Relaxed structures from a DFT study of an adatom of F on free-standing monolayer MoS2 (2H) under 4% biaxial tension

They can include metastable forms and reference structures, such as a clean host or a free molecule. Learned potentials proposed many of the starting structures, and made any amorphous part.

A slab (FMo36S72, charge +1), relaxed in rev-vdW-DF2:
109
Lattice="19.7809 0 0 -9.8905 17.1308 0 0 0 19" pbc="T T F"
S 0.018 1.926 7.269
S 3.307 1.909 7.275
S 6.597 1.906 7.268
S 9.886 1.906 7.268
S 13.177 1.91 7.274
S 16.466 1.926 7.268
S -1.648 4.759 7.275
S 1.655 4.768 7.27
S 4.95 4.76 7.268
S 8.242 4.758 7.268
S 11.534 4.76 7.268
S 14.829 4.768 7.269
S -3.298 7.614 7.269
S 0.001 7.614 7.27
S 3.297 7.613 7.268
S 6.594 7.608 7.268
S 9.89 7.609 7.268
S 13.186 7.613 7.268
S -4.945 10.468 7.269
S -1.649 10.469 7.27
S 1.648 10.468 7.269
S 4.94 10.458 7.269
S 8.242 10.456 7.274
S 11.544 10.458 7.269
S -6.593 13.324 7.275
S -3.296 13.324 7.269
S -0.001 13.324 7.269
S 3.296 13.324 7.274
S 6.583 13.297 7.267
S 9.901 13.297 7.268
S -8.214 16.183 7.269
S -4.934 16.18 7.27
S -1.649 16.18 7.269
S 1.636 16.18 7.269
S 4.916 16.183 7.268
S 8.242 16.179 7.339
Mo 0.076 0.044 8.809
Mo 3.317 0 8.803
Mo 6.599 0.003 8.799
Mo 9.885 0.003 8.799
Mo 13.166 0 8.802
Mo 16.407 0.044 8.807
Mo -1.649 2.855 8.804
Mo 1.659 2.873 8.804
Mo 4.954 2.86 8.8
Mo 8.242 2.857 8.798
Mo 11.53 2.86 8.8
Mo 14.825 2.873 8.803
Mo 0.004 5.713 8.801
Mo 3.302 5.713 8.799
Mo 6.595 5.709 8.798
Mo 9.889 5.709 8.798
Mo 13.181 5.713 8.799
Mo 16.48 5.713 8.801
Mo -4.946 8.565 8.799
Mo -1.649 8.564 8.799
Mo 1.649 8.565 8.799
Mo 4.945 8.559 8.799
Mo 8.242 8.555 8.799
Mo 11.538 8.559 8.799
Mo -3.298 11.421 8.799
Mo 0 11.421 8.799
Mo 3.296 11.415 8.8
Mo 6.583 11.402 8.802
Mo 9.901 11.402 8.802
Mo 13.187 11.415 8.8
Mo 8.242 14.187 8.807
Mo -8.243 14.276 8.804
Mo -4.941 14.278 8.801
Mo -1.649 14.277 8.799
Mo 1.644 14.278 8.8
Mo 4.945 14.276 8.803
S 8.241 16.178 10.104
S 0.022 1.936 10.339
S 3.312 1.912 10.331
S 6.599 1.907 10.33
S 9.885 1.907 10.33
S 13.171 1.912 10.33
S 16.462 1.936 10.339
S -1.649 4.762 10.329
S 1.657 4.773 10.333
S 4.951 4.762 10.33
S 8.242 4.759 10.328
S 11.533 4.761 10.33
S 14.827 4.773 10.332
S -3.298 7.615 10.329
S 0 7.616 10.329
S 3.298 7.613 10.329
S 6.594 7.608 10.329
S 9.89 7.608 10.329
S 13.186 7.613 10.329
S -4.944 10.467 10.329
S -1.649 10.469 10.327
S 1.647 10.467 10.329
S 4.937 10.454 10.332
S 8.242 10.451 10.329
S 11.547 10.454 10.332
S -6.59 13.322 10.328
S -3.295 13.323 10.329
S -0.002 13.323 10.329
S 3.293 13.322 10.328
S 6.576 13.288 10.338
S 9.907 13.288 10.338
S -8.203 16.181 10.339
S -4.929 16.179 10.333
S -1.648 16.18 10.329
S 1.632 16.179 10.332
S 4.906 16.182 10.338
F 8.238 16.177 11.733

A slab (FMo36S72, net moment 1 μB), relaxed in rev-vdW-DF2:
109
Lattice="19.7809 0 0 -9.8905 17.1308 0 0 0 19" pbc="T T F"
S 0.002 1.902 7.134
S 3.296 1.904 7.126
S 6.594 1.903 7.121
S 9.89 1.903 7.12
S 13.187 1.904 7.122
S 16.484 1.905 7.127
S -1.646 4.756 7.128
S 1.65 4.757 7.128
S 4.946 4.758 7.124
S 8.242 4.759 7.121
S 11.539 4.759 7.12
S 14.837 4.761 7.122
S -3.294 7.613 7.123
S 0.003 7.612 7.125
S 3.298 7.613 7.126
S 6.594 7.614 7.124
S 9.891 7.614 7.121
S 13.19 7.614 7.12
S -4.942 10.468 7.122
S -1.645 10.467 7.123
S 1.651 10.467 7.125
S 4.947 10.468 7.128
S 8.242 10.469 7.126
S 11.544 10.467 7.121
S -6.591 13.322 7.124
S -3.294 13.322 7.122
S 0.002 13.322 7.123
S 3.3 13.323 7.128
S 6.596 13.324 7.134
S 9.894 13.323 7.127
S -8.239 16.177 7.127
S -4.941 16.176 7.121
S -1.647 16.177 7.12
S 1.647 16.177 7.122
S 4.944 16.178 7.127
S 8.246 16.177 7.134
Mo 6.597 -0.001 8.649
Mo 9.889 -0.001 8.649
Mo 8.242 2.855 8.649
Mo 11.538 2.856 8.649
Mo 9.891 5.71 8.649
Mo 13.187 5.712 8.649
Mo 11.541 8.564 8.649
Mo 13.181 0 8.651
Mo 16.475 0.005 8.653
Mo -1.648 2.856 8.66
Mo 1.65 2.856 8.658
Mo 4.947 2.855 8.652
Mo 14.833 2.861 8.651
Mo -3.296 5.711 8.652
Mo 0.002 5.711 8.655
Mo 3.299 5.71 8.654
Mo 6.595 5.71 8.651
Mo -4.943 8.565 8.65
Mo -1.646 8.565 8.652
Mo 1.65 8.565 8.654
Mo 4.947 8.564 8.654
Mo 8.243 8.564 8.652
Mo -6.59 11.418 8.651
Mo -3.294 11.419 8.651
Mo 0.002 11.419 8.652
Mo 3.298 11.419 8.655
Mo 6.594 11.419 8.658
Mo 9.897 11.415 8.651
Mo -8.237 14.273 8.654
Mo -4.941 14.273 8.651
Mo -1.647 14.274 8.65
Mo 1.648 14.275 8.653
Mo 4.945 14.275 8.66
Mo 8.251 14.267 8.667
Mo -9.879 17.127 8.667
Mo -6.585 17.128 8.651
S 0.004 1.912 10.191
S 3.302 1.901 10.182
S 6.596 1.902 10.179
S 9.89 1.903 10.177
S 13.183 1.906 10.178
S 16.477 1.916 10.185
S -1.648 4.762 10.184
S 1.651 4.761 10.185
S 4.948 4.757 10.181
S 8.244 4.758 10.178
S 11.539 4.759 10.177
S 14.833 4.764 10.18
S -3.296 7.614 10.18
S 0.001 7.614 10.183
S 3.299 7.613 10.183
S 6.596 7.612 10.181
S 9.893 7.612 10.179
S 13.189 7.613 10.178
S -4.942 10.467 10.179
S -1.647 10.468 10.18
S 1.649 10.468 10.183
S 4.945 10.466 10.185
S 8.247 10.465 10.182
S 11.545 10.464 10.18
S -6.588 13.321 10.182
S -3.294 13.322 10.18
S 0 13.323 10.18
S 3.294 13.322 10.184
S 6.589 13.317 10.191
S 9.903 13.307 10.185
S -8.221 16.176 10.185
S -4.938 16.176 10.18
S -1.647 16.178 10.178
S 1.643 16.179 10.18
S 4.931 16.179 10.185
S 8.278 16.158 10.155
F 8.841 15.834 11.88

A slab (FMo36S72, charge -1), relaxed in rev-vdW-DF2:
109
Lattice="19.7809 0 0 -9.8905 17.1308 0 0 0 19" pbc="T T F"
S 0 1.903 7.162
S 3.289 1.907 7.156
S 6.59 1.901 7.16
S 9.89 1.901 7.162
S 13.191 1.901 7.16
S 16.492 1.907 7.156
S -1.646 4.76 7.164
S 1.646 4.76 7.165
S 4.941 4.761 7.162
S 8.24 4.76 7.162
S 11.541 4.76 7.162
S 14.839 4.76 7.162
S -3.295 7.615 7.166
S 0 7.615 7.166
S 3.295 7.615 7.166
S 6.59 7.616 7.162
S 9.89 7.618 7.161
S 13.191 7.616 7.162
S -4.943 10.471 7.166
S -1.648 10.468 7.167
S 1.647 10.468 7.167
S 4.943 10.471 7.166
S 8.235 10.474 7.157
S 11.546 10.474 7.157
S -6.594 13.324 7.163
S -3.297 13.321 7.166
S 0 13.321 7.166
S 3.297 13.321 7.166
S 6.594 13.324 7.163
S 9.891 13.333 7.152
S -8.25 16.174 7.152
S -4.946 16.17 7.156
S -1.649 16.175 7.162
S 1.649 16.175 7.162
S 4.946 16.17 7.156
S 8.25 16.174 7.152
Mo -1.645 2.855 8.691
Mo 1.645 2.854 8.691
Mo 4.94 2.854 8.685
Mo 8.24 2.854 8.688
Mo 11.541 2.854 8.688
Mo 14.841 2.854 8.685
Mo -3.294 5.711 8.692
Mo 0 5.712 8.693
Mo 3.294 5.711 8.692
Mo 6.591 5.712 8.69
Mo 9.89 5.713 8.688
Mo 13.19 5.712 8.69
Mo -4.943 8.567 8.693
Mo -1.647 8.566 8.695
Mo 1.647 8.566 8.695
Mo 4.943 8.567 8.693
Mo 8.24 8.57 8.686
Mo 11.54 8.57 8.686
Mo -6.593 11.424 8.692
Mo -3.295 11.42 8.695
Mo 0 11.419 8.695
Mo 3.295 11.42 8.695
Mo 6.593 11.424 8.692
Mo 9.89 11.432 8.671
Mo -4.947 14.273 8.692
Mo -1.649 14.273 8.693
Mo 1.649 14.273 8.693
Mo 4.947 14.273 8.692
Mo 8.25 14.281 8.69
Mo 11.53 14.281 8.69
Mo -6.604 17.125 8.67
Mo -3.3 17.127 8.686
Mo 0 17.128 8.69
Mo 3.3 17.127 8.686
Mo 6.604 17.125 8.669
Mo 9.89 17.121 8.689
S 0 1.894 10.219
S 3.289 1.891 10.213
S 6.588 1.9 10.213
S 9.89 1.903 10.215
S 13.193 1.9 10.213
S 16.492 1.891 10.213
S -1.647 4.756 10.22
S 1.647 4.756 10.22
S 4.943 4.755 10.217
S 8.241 4.759 10.215
S 11.54 4.759 10.215
S 14.838 4.755 10.217
S -3.297 7.613 10.221
S 0 7.614 10.223
S 3.297 7.614 10.221
S 6.595 7.617 10.218
S 9.89 7.62 10.214
S 13.186 7.617 10.218
S -4.946 10.471 10.222
S -1.648 10.469 10.224
S 1.648 10.469 10.224
S 4.946 10.471 10.222
S 8.249 10.482 10.214
S 11.532 10.482 10.214
S -6.602 13.329 10.22
S -3.299 13.324 10.222
S 0 13.324 10.222
S 3.299 13.324 10.221
S 6.602 13.329 10.22
S 9.89 13.347 10.231
S -8.262 16.168 10.231
S -4.96 16.179 10.213
S -1.652 16.179 10.218
S 1.652 16.179 10.218
S 4.96 16.179 10.213
S 8.263 16.168 10.231
F 9.886 15.235 11.848
